First-principles data

LAK on r2SCAN geometries predicts that an O atom (bonded to 1 In and 3 Zn; 3.36 Å from the defect) at an O vacancy holding two H (charge +2; as one H on metal and a hydroxyl; the missing O was bonded to 2 In and 2 Zn; nearest metals Zn at 1.9 Å, Zn at 1.9 Å, In at 2.6 Å, In at 2.9 Å and Zn at 3.3 Å) in amorphous In-Zn oxide (In:Zn = 1:5) (remark: such values missed their lab check; a learned potential made the glass) has a NQCC C_Q for ¹⁷O of -1.72 MHz.